We ran r2SCAN meta-GGA on BiSbF6 (space group Amm2) (remark: doubtful: the cell and its end members may not have kept one structure) and found that its energy of mixing from BiF3 and SbF3 in the Cmcm structure is 10.62 meV/atom.